DFT results

V5WC3 [#156] / HSE06 hybrid DFT / calculated band gap: 0.0 eV
MgYAuGa [#216] / PET-MAD-S 1.6 (machine-learned potential) / volume: 21 Å³ per atom
NiAuSn [#139], uniaxial [100] strain of -1.5% / r2SCAN meta-GGA / lowest optical phonon at the zone centre (negative if imaginary): 59.25 cm⁻¹
Li2SOH2 [#31] / N12 / transverse speed of sound in a polycrystal: 3.153 km/s / elastic Debye temperature: 474.4 K
Co4CdInGe4 [#12] / DFT-LDA (remark: doubtful: it includes the strain energy of another functional's geometry) / formation energy: -0.1 eV per atom
WMo2O8 [P-3m1], +3% biaxial strain in the (0001) plane, other dimensions held / BEEF-vdW / density of states within about 0.4 eV of the Fermi level: 0.314 states/eV per atom
NbTi2Ru [#123] / DFT (PBEsol) / calculated band gap: 0.0 eV
Cd6TeS5 [#8] / PET-OMat-S+D3(BJ) (machine-learned potential) / bulk modulus: 25 GPa